dried a-SiO₂ substrate with strained Si exposed at the surface and free OH at 1.4 groups/nm², reaction MoCl5 → MoCl4* + Cl* at a full inhibitor layer of (dimethylamino)trimethylsilane (bound by SiMe3(NMe2) → SiC3H9* + C2H6N*; 0.7 per nm²), slab cell with a surface area of 1.45 nm² by r2SCAN+rVV10 (remark: not checked against measurements; one patch of a glass that a learned potential made; the slab has a lower form) -> ΔE_TS (vs. separated reactants) 0.10 eV, activation barrier from the adsorbed state 0.98 eV, reaction energy before product desorption, relative to the separated reactants -1.32 eV